DFT results

r2SCAN predicts that trigonal ordered Mg0.125Cd0.875O (P3m1) (for T = 300 K) has a cubic force at classical thermal amplitudes (% of harmonic) of 24 and a 100 × τ_4ph⁻¹/τ_total⁻¹ for heat-carrying modes of 18.
r2SCAN predicts that monoclinic CuTaO3 (copper tantalum oxide) (C2/m) (for T = 300 K) has a frequency at 50% cumulative lattice thermal conductivity of 33 cm⁻¹ and a frequency at 90% cumulative lattice thermal conductivity of 160 cm⁻¹.
r2SCAN+rVV10 predicts that monoclinic Sr2AlGeP (P2_1/m) has an rms atomic displacement of strontium per Cartesian direction at 298 K of 0.111 Å, an rms atomic displacement of aluminum per Cartesian direction at 298 K of 0.105 Å, an rms atomic displacement of germanium per Cartesian direction at 298 K of 0.111 Å and an rms atomic displacement of phosphorus per Cartesian direction at 298 K of 0.101 Å.
HSE06 with spin–orbit coupling predicts that electrons in CaGe2 (P63mc) has a maximum S²σ/τ at room temperature of 12 ×10¹⁰ W/(m K² s), a maximum S²σ/τ at 600 K of 43 ×10¹⁰ W/(m K² s) and a maximum S²σ/τ at 900 K of 78 ×10¹⁰ W/(m K² s).